First-principles data

At the r2SCAN+rVV10 level, tetragonal OPSbSr4 (#107) shows an effective mass of electrons in the (001) plane of 0.22 m_e and an electron effective mass along c of 0.96 m_e.

At the r2SCAN+U+rVV10 level, monoclinic CsFeI3 (#15) shows an effective mass of electrons along the crystallographic a axis of 2.4 m_e, an electron effective mass along c of 6.7 m_e and an electron m* (∥ b) of 10 m_e.

According to DFT (r2SCAN), trigonal Ba3CdO9Pu2 (#164) has an effective mass of electrons in the (001) plane of 22 m_e.

At the DFT (r2SCAN) level, BaTi4O9 (Pmmn) shows an effective mass of electrons along the crystallographic a axis of 1.1 m_e, an electron effective mass along c of 4.9 m_e and an electron m* (∥ b) of 5.6 m_e.

At the r2SCAN+rVV10 level, rhombohedral Br8Cs3Na3Pb (#166) shows an effective mass of electrons in the (001) plane of 0.59 m_e and an electron effective mass along c of 2.5 m_e.

At the r2SCAN+rVV10 level, monoclinic Ag2CdSSe3Sn (#8) shows an electron effective mass along a direction 5° from [100] of 0.066 m_e, an electron m* (∥ b) of 0.073 m_e and an electron m* at 5° relative to the a–b plane normal of 0.099 m_e.

According to r2SCAN+U, CoInTeO6 (P312) has an effective mass of electrons in the (001) plane of 0.35 m_e and an electron effective mass along c of 0.32 m_e.

According to r2SCAN+U, rhombohedral Ba4HfMn3O12 (#166) has an effective mass of electrons in the (001) plane of 26 m_e.